DFT results

Mg3PAs (Pmm2), +2% biaxial strain in the (001) plane by PW91 => calculated smallest valence-to-conduction band gap at the same k-point 1.081 eV